| formula | case | method | remark | result |
|---|---|---|---|---|
| V_O near the GeO2/Ge(001) interface | 2.1 Å into the amorphous GeO2 from interface 1, total charge 0, reaction: Ge-Ge + H2O → Ge-OH + H-Ge | r²SCAN+rVV10 | one path at one site in one model; not checked against measurements | EIS relative to neutral site + H2O(g) -0.28 eV; final-state energy relative to the isolated neutral site and gas-phase H2O 0.52 eV |
| regular gallium–oxygen bond near the interface of amorphous SiO2 on β-Ga2O3(-201) | 0.0 Å into the β-Ga2O3 from interface 1, total charge 0, reaction: Ga-O + H2O → Ga-OH + H-O | RPBE | one path at one site in one model; the bonds that change differ from those named; not checked against measurements | EIS relative to neutral site + H2O(g) 0.44 eV; TS energy referenced to the separated reactants, neutral site and gas-phase H2O 1.18 eV; final-state energy relative to the isolated neutral site and gas-phase H2O 0.26 eV |
| an O vacancy near the interface of SiO2 on the polar faces of 4H-SiC | 5.6 Å into the amorphous SiO2 from interface 2, the C face, (000-1), of 4H-SiC against SiO2, total charge 0, reaction: Si-Si + H2O → Si-OH + H-Si | HISS | one path at one site in one model; an end point may not be fully relaxed; not checked against measurements | EIS relative to neutral site + H2O(g) -0.02 eV; TS energy referenced to the separated reactants, neutral site and gas-phase H2O 1.94 eV; final-state energy relative to the isolated neutral site and gas-phase H2O -1.37 eV |